When a Tc substitutional on Hf in monoclinic hafnium oxide in P2$_1$/c (net spin moment: 2 μB for charge -1, 1 μB for charge -2) is calculated with r²SCAN, the ΔQ (-1/-2) is 1.74 amu^½ Å and the ΔR$_{max}$ between charge states -1 and -2 is 0.12 angstrom. When a Zn atom (bonded to 4 O; 3.83 Å from the defect) at interstitial H (charge -1; as H on metal; nearest metals Zn at 1.7 Å, Zn at 1.7 Å, Zn at 2.4 Å, Zn at 2.5 Å and Zn at 3.0 Å) in a-InGaZnO$_4$ obtained at a quenching rate of 270 K ps⁻¹ is calculated with HSE06 on r2SCAN geometries (remark: such values missed their lab check; a learned potential made the glass; usually not the lowest form at this charge), the ⁶⁷Zn quadrupolar coupling constant C_Q is 25.1 MHz. We ran RPBE//rev-vdW-DF2 on the reaction HCl* → Cl* + H* on Si-terminated C54-TiSi2(111) (remark: not checked against measurements) and found that its reaction energy relative to isolated adsorbed species, without coadsorbate interactions is -0.82 eV. We ran HSE06 on one N atom replacing one O atom in amorphous In-Zn oxide (In:Zn atomic ratio 5:1) (averaged over sites) (remark: a learned potential made the glass; not checked against measurements, and a related check on crystals missed; the RPA puts such levels lower in energy) and found that its charge-state transition level (+/-) under the CBM is 0.11 eV. When the reaction RuO4 → RuO3* + O* at a full inhibitor layer of butylamine (bound by BuNH2 → C4H10N* + ½ H2; 2.5 per nm²) on bare Ru(0001) (1.57 nm² cell, gas at 10 Pa) is calculated with transition-state theory on optB88-vdW//r2SCAN+rVV10 (remark: not checked against measurements; from a constrained structure, not a true saddle; its electronic state is in doubt; with estimated vibrations), the Arrhenius activation energy referenced to the adsorbed state at 250 °C is 0.51 eV, the log10 of the forward rate constant from the adsorbed state (s⁻¹) at 250 °C is 8.3, the log10 of the back-reaction rate constant in s⁻¹ at 250 °C is 9.4 and the log₁₀ of the forward reaction rate per surface site (s⁻¹) at 250 °C, back reaction ignored is 4.3. When the removal of one surface atom as AlF3(g) on F-covered AlN(10$\bar{1}$0) at a coverage of 4.3 F atoms/nm², starting from the clean surface (0.93 nm² surface cell) is calculated with r2SCAN+rVV10 (remark: not checked against measurements; a rebuilt layer, which a real surface needn't reach; an upper bound), the lowest-energy removal cost among the sites examined, any ligands taken off the surface is 7.46 eV. We ran rev-vdW-DF2 on Ni(iPr-amd)2 adsorbed on Al/Ni-terminated NiAl(110) precovered with 21.9 Ni per nm² (1.64 nm² cell, iPr-amd: N,N'-diisopropylacetamidinate) and found that its net atoms-in-molecules (AIM) charge of the adsorbate is -0.25 e, its change in surface work function after adsorption is -1.28 eV and its largest harmonic frequency of the adsorbed species is 3056 cm-1. We ran r2SCAN+rVV10//rev-vdW-DF2 on the reaction Al(C2H5)3F* + TiF3* → Al(C2H5)2F* + Ti(C2H5)F3* on Al-terminated Al3Ti(110) (remark: this method puts whole depositions too far uphill; may include the slab's own magnetism) and found that its reaction energy relative to isolated adsorbed species, without coadsorbate interactions is -0.82 eV. We ran r2SCAN-D4/SMD//B3LYP-D4 on the aqueous oxidation of the Si-Si bond of SiH2(OH)-SiH2BH3⁻ (a cluster model of boron-doped silicon) by peracetic acid (with 3 extra water molecules treated explicitly, 1 mol L⁻¹ etchant, oxidation via a multistep mechanism) (remark: this method missed its lab check) and found that its Gibbs free energy barrier at 25 °C (largest rise from the reactants or any preceding minimum) is 82.6 kJ/mol and its log10 k (Eyring, per bond, k in s⁻¹, 25 °C, 1 M etchant) is -1.7. When the gas-phase reaction PCl3 + H2O → PCl2(OH) + HCl is calculated with ωB97M-V//PBE0-D3(BJ) (remark: not checked against measurements), the enthalpy of reaction at 298 K is -26.3 kJ/mol, the Gibbs free energy change of the reaction at 298 K and 1 bar is -27 kJ/mol, the Gibbs free energy change of the reaction at 500 K and 1 bar is -27 kJ/mol and the Gibbs free energy change of the reaction at 700 K and 1 bar is -27 kJ/mol. When ruthenium atoms randomly occupying aluminum lattice sites in cubic RuAl (ruthenium aluminide) in Pm$\bar{3}$m (12% of Al sites, equivalent to 6.1 per 100 total lattice sites) is calculated with r2SCAN on PBEsol geometries (remark: run without spin, though such a defect may be magnetic), the approximate Ru share of the projected DOS at the Fermi level is 100 % and the approximate Al share of the projected DOS at the Fermi level is 0.0 %. We ran r²SCAN on an O atom (bonded to 2 In and 1 Ga; to 1 In, 1 Ga and 1 Zn without the defect; 1.60 Å from the defect) at interstitial H (charge -1; as a hydroxyl; nearest metals In at 2.3 Å, In at 2.5 Å, Zn at 2.5 Å, In at 2.6 Å and In at 2.8 Å) in a-In–Ga–Zn–O with cation ratio In:Ga:Zn = 4:2:3 (remark: not checked against measurements; a learned potential made the glass; metals trap two of the electrons, and in HSE06 such forms are almost never as stable as charge +1; without the cell's charged background, about 0.2 eV higher per unit of positive charge; with the core hole its sign may differ) and found that its initial-state chemical shift of the O 1s binding energy from its mean in the defect-free film is -0.10 eV and its initial-state O 1s core-level binding energy shift relative to the same atom in the defect-free structure is -0.26 eV. We ran ωB97X-D3(BJ) on gaseous CoOI⁺ (quartet, rearranged, cation of: iodooxocobalt) and found that its interatomic distance d(Co-O) is 1.768 angstrom, its interatomic distance d(Co-I) is 2.602 angstrom and its I–Co–O angle is 49 degrees. When a 6-atom Al cluster on bare α-Al2O3(0001) (lowest heaped or upright form) is calculated with r2SCAN+rVV10, the shortest Al-Al bond length in the cluster is 2.48 angstrom, the nearest-neighbour distance to surface O is 1.89 angstrom, the net spin magnetisation of the cluster by Hirshfeld partitioning is 0.0 μ_B and the metal–support adhesion energy of the whole cluster, with the free cluster held in its adsorbed shape (positive if bound) is 9.02 eV. We ran r2SCAN+rVV10 on the polar o-phase of Hf$_{0.5}$Zr$_{0.5}$O$_2$ (space group Pca2_1) doped with V at 12.5% of cation sites and charge-balanced by vacancies on 3.12% of cation sites (zero stress, single Zr$_{14}$Hf$_{13}$V$_4$O$_{64}$ SQS, single domain, axis 1 ∥ long axis, axis 3 ∥ P (fluorite reference)) (remark: not checked against measurements) and found that its thin-film piezoelectric coefficient d33,f along c, substrate-clamped is -11.39 pm/V. We ran RPBE on a 2-atom Mn cluster on TiN(111) capped by 1 ML NH occupying the N sites of the following layer (unreacted adsorbed state) (remark: the same calculation in r2SCAN+rVV10 missed its lab check; an idealized termination) and found that its energy of the heaped or upright form less the flat-lying form is 0.42 eV.